harmonic transition-state theory on optB88-vdW//rev-vdW-DF2 run on the reaction MoCl5* + AlH2* → MoCl4* + AlH2Cl* on Mo(110) (remark: the same calculation in rev-vdW-DF2 missed its lab check on barriers; only an estimate, as no saddle converged) finished: log₁₀(k1/s⁻¹), forward step, per site with θ = 1 for each adsorbed reactant, T = 200 °C = 9.6, log₁₀(k1/s⁻¹), forward step, per site with θ = 1 for each adsorbed reactant, T = 300 °C = 10.1, log₁₀(k1/s⁻¹), forward step, per site with θ = 1 for each adsorbed reactant, T = 400 °C = 10.5, lg(k_rev/s⁻¹) at 300 °C, site-normalised, unit coverages = -0.4
harmonic transition-state theory on r²SCAN+rVV10//rev-vdW-DF2 run on dissociation of adsorbed N₂H₄ into 2 adsorbed NH₂ on Ru(0001) at a Cp precoverage of 1.9 nm⁻², surface cell area 1.59 nm² (remark: the same calculation in rev-vdW-DF2 missed its lab check on clean surfaces' barriers) finished: log10(kf/s⁻¹) at 200 °C = 9.2, log10(kf/s⁻¹) at 300 °C = 9.9, log10(kf/s⁻¹) at 400 °C = 10.4, lg(k_rev/s⁻¹) at 300 °C, site-normalised, unit coverages = -8.6